Simulation summary

TlSe-type In0.5Ga0.5Se by PBEsol (remark: doubtful: it includes the strain energy of another functional's geometry) => energy relative to the Cm structure 20.27 meV/atom
Co5Ni in P2/m, -1.5% biaxial strain in the (001) plane by PBEsol => volume 10.1 Å³ per atom
Ni4MgPb in P-6m2, at 10 GPa by SCAN => density of states within about 0.2 eV of the Fermi level 0.626 states/eV per atom
Si2CGe in P3m1 by rev-vdW-DF2 => energy of formation 0.34 eV per atom